Computed values

Formula & Space group & Functional & Unit-cell edge length a [Å] & Cell parameter along the b axis [Å] & Cell parameter along the c axis [Å] & Density ρ [g/cm3] & Nearest-neighbor distance averaged over all atoms [Å] & Conventional-cell β [deg] & observed \\
\hline
tellurium dioxide & No. 15 & HSE06+D3 & 7.207 & 5.200 & 5.243 & 5.504 & 1.905 & 101.4 & TeO2 (tetragonal, P41212): density = 6.018 g/cm³ (298 K, X-ray density) \\